* Sn<sub>3</sub>Si<sub>13</sub> (Cm), Si-site Co (site 5 of 13), 1 out of 26: MS2 calculated gap between filled and empty levels 0.000 eV
* PuPt2Si2 (P4/nmm): DFT (r2SCAN) (remark: not the ground state) net moment 1.04 μB per atom
* Pd<sub>7</sub>Ni<sub>5</sub>, (100) surface slab, thickness ≈ 11 Å, Au substituted for the outermost Ni: DFT (LDA) net moment 0.41 μB per atom
* Hf<sub>4</sub>C<sub>3</sub>O (Cmmm), neutral interstitial C, 32-atom supercell: optB88-vdW density of states within about 0.4 eV of the Fermi level 0.216 states/eV per atom
* TiRh<sub>2</sub>Al<sub>3</sub>(110) surface (P4/mmm), slab thickness = 4.2 Å: hybrid DFT (HSE06) (remark: doubtful: it includes the strain energy of another functional's geometry) surface energy 1.99 J/m²
* Hf<sub>3</sub>ZrCl<sub>8</sub> (Cm): r2SCAN+D3(BJ) (remark: doubtful) mean electron mass 0.63 electron masses
* IrRhCo2 (I-4m2), Ni substituting for Rh, 1 in 9: DFT-PBEsol lattice constant a 3.606 Å, lattice constant c 7.356 Å, mean distance from the doped site to its 12 nearest neighbours 2.541 Å, change in volume per atom -0.610 %
* Cr<sub>2</sub>TeO<sub>6</sub>, (001) surface slab, thickness ≈ 9 Å, S substituted for the outermost O: hybrid DFT (HSE06) net moment 0.44 μB per atom
* Ru3Co (P63/mmc), (10-10) surface, 9.1 Å film: DFT-PBEsol net moment 0.20 μB per atom
* Sr<sub>2</sub>Mg<sub>5</sub>Si<sub>3</sub> (Cmm2), Sr-site Y (12-fold site), 1 out of 6: r2SCAN+SOC density of states within about 0.4 eV of the Fermi level 0.285 states/eV per atom
* FeRu3P4 (C2): DFT-PBEsol energy of formation -0.41 eV per atom
* α-quartz silicon(IV) oxide (P3<sub>2</sub>21): hybrid DFT (HSE06) calculated band gap 7.71 eV [experimental value: band gap 9.0 eV (quartz, approximate)]